Simulation summary

r²SCAN predicts that a Si vacancy with added 4 H near the interface of Si4O5N2 on Si(001) (1.0 Å into the Si from interface 1) (remark: one site in one model; not checked against measurements) has a binding energy (positive if bound) relative to 4 free H atoms (charge 0 before and after) of 11.79 eV, a binding energy (positive if bound) relative to 4 free H atoms (Fermi level at the VBM of Si) of 11.62 eV, a binding energy (positive if bound) relative to 4 free H atoms (Fermi level at mid-gap of Si) of 11.79 eV and a binding energy (positive if bound) relative to 4 free H atoms (Fermi level at the CBM of Si) of 11.79 eV.